Q: What does TASK give for Ge1 S4 Zn2 in #121?
A: The computed Eg^dir − Eg (TASK) is 0.18 eV.

Task: estimate the TASK result for F5 O1 Sn2 in #12.
Answer: computed Eg^dir − Eg (TASK) 0.55 eV

Q: What does TASK give for Ga2 Se1 Si1 in #33?
A: The computed Eg^dir − Eg (TASK) is 0.10 eV.